formula, space group, functional, result
SnNbS4, P3m1, PBE+D3(BJ), theoretical E_gap 0.00 eV
LiBaMn2F11, I4/mcm, PBE+U, total magnetic moment per atom 0.40 Bohr magnetons per atom